formula	symmetry	case	functional	remark	result
bismuth molybdenum oxide (Bi2MoO6)	P4_2/mnm	Sn substituting for Bi (Sn_Bi), 25% Sn doping	r2SCAN	-	lattice constant a 4.959 Å; lattice constant c 10.22 Å; mean distance from the doped site to its 6 nearest neighbours 2.095 Å; change in volume per atom -3.590 %
Ru3Ni	P-6m2	-	SevenNet-0 (machine-learned potential)	without LO-TO splitting	top optical phonon 362 cm⁻¹